Calculated properties

## ErPdTl(11-21) [P-62m], terminated by 2 Pd, with 2 Er beneath
r2SCAN results
work function: 3.65 eV

## BaRu4Sb12 [Im-3], (110) surface, ending in half a plane of Sb over Sb
r2SCAN results
work function: 4.68 eV

## D023 Pd$_{3}$In(101), Pd-terminated, with Pd, Pd and In beneath
r2SCAN results
work function: 4.62 eV

## TaNb$_{4}$C$_{5}$(105) [Immm], TaNb$_{4}$C$_{5}$-terminated, with TaNb$_{4}$C$_{5}$ beneath
r2SCAN results
work function: 3.61 eV

## La5V3O7S6 [Pmmn], (011) surface, ending in S over O (out of OS), V (out of VO), half a plane of La, O (out of VO), LaOS, S (out of OS) and O
r2SCAN results
work function: 4.83 eV

## CaNiGa$_{6}$(001) [P4/mmm], terminated by a half-occupied layer of Ca, with Ga beneath
r2SCAN results
work function: 3.48 eV

## LuCuIn(10-10) [P-62m], In-terminated, with Cu beneath
r2SCAN results
work function: 4.39 eV

## Zr$_{3}$Fe$_{2}$Si$_{3}$(021) [Cmcm], Zr-terminated, with Si beneath
r2SCAN results
work function: 3.53 eV

## ditantalum silicide(110) [I4/mcm], terminated by 2 Ta, with Ta beneath
r2SCAN results
work function: 4.47 eV

## La$_{6}$FeCoIn$_{2}$(101) [I4mm], Co-terminated, with La$_{3}$In and Fe beneath
r2SCAN results
work function: 3.40 eV

## Sc$_{2}$BiSb(10-10) [P6$_{3}$/mmc], terminated by Bi (out of Sc$_{2}$Bi), with 2 Sc (out of Sc$_{2}$Bi) and 2 Sb beneath
r2SCAN+rVV10 results
work function: 4.41 eV

## Ba$_{2}$Sr$_{6}$Ca$_{3}$(0001) [R-3m], Sr-terminated, with Ba beneath
r2SCAN results
work function: 2.76 eV

## Na2YbCdSb2 [Pmc21], (010) surface, ending in Na over Sb
r2SCAN+rVV10 results
work function: 2.42 eV

## Y2Ni12As7 [P-6], (11-20) surface, ending in Ni over YAs (out of Y2As), Ni and NiAs
r2SCAN results
work function: 4.08 eV

## YbAu$_{2}$Si$_{2}$(101) [I4/mmm], terminated by a half-occupied layer of Yb, with Au beneath
r2SCAN results
work function: 3.51 eV

## Zr$_{3}$InC(001) [Cmcm], Zr-terminated, with C beneath
r2SCAN results
work function: 3.51 eV

## Fe2Co3Ge [P-3m1], (10-10) surface, ending in FeCo over FeCo
r2SCAN results
work function: 4.28 eV

## Mg$_{6}$Pd(001) [Cmcm], Mg-terminated, with 2 Mg beneath
r2SCAN results
work function: 3.83 eV

## La$_{3}$Pd$_{4}$Zn$_{4}$(001) [Immm], La-terminated, with 2 Zn beneath
r2SCAN results
work function: 2.76 eV

## Mn$_{5}$GeB$_{2}$(001) [I4/mcm], terminated by a half-occupied layer of Ge, with 2 Mn beneath
r2SCAN results
work function: 4.60 eV

## NbGa3 [I4/mmm], (112) surface, ending in NbGa3 over NbGa3
r2SCAN results
work function: 4.27 eV

## CuZr$_{5}$S$_{10}$(01-1) [P1], Cu-terminated, with 5 S beneath
r2SCAN results
work function: 4.67 eV

## ThAu(110) [Cmcm], Au-terminated, with Th beneath
r2SCAN results
work function: 3.60 eV

## CeMg2Si2-type BaPd$_{2}$As$_{2}$(100), PdAs$_{2}$-terminated, with BaPd beneath
r2SCAN results
work function: 5.29 eV